Q: What does r²SCAN+rVV10 give for a surface Co atom (bonded to 9 Co, and to O and C of the adsorbate; level with the adsorbate-free surface's top heavy atom; one of 2 alike) beside the adsorbed product of the step Mo(CO)6 → Mo(CO)5* + CO* on pristine cobalt (0001) substrate (coverage 1.19 per nm²) (remark: the product may have lower forms)?
A: The length of the shortest cobalt–cobalt bond is 2.40 angstrom, the max. Co-Co bond distance is 2.53 angstrom, the interatomic distance of the Co-O bond (substrate to adsorbate) is 2.07 angstrom and the interatomic distance of the Co-C bond (substrate to adsorbate) is 2.15 angstrom.